rev-vdW-DF2 run on Li2Ca2Br3Cl3 in P1 finished: ΔE_f = -2.23 eV atom⁻¹